DFT results

Q: What does LAK on r2SCAN geometries give for an O atom (bonded to 4 Zn; 3.64 Å from the defect) at an O vacancy (charge 0; the missing O was bonded to 1 In and 2 Ga; nearest metals Ga at 1.5 Å, In at 1.9 Å, Ga at 2.7 Å, Zn at 3.2 Å and Zn at 3.3 Å) in low-density a-InGaZnO4 model with ρ = 4.75 g·cm⁻³ (remark: such values missed their lab check; a learned potential made the glass)?
A: The nuclear quadrupole coupling constant C_Q of ¹⁷O is 2.90 MHz.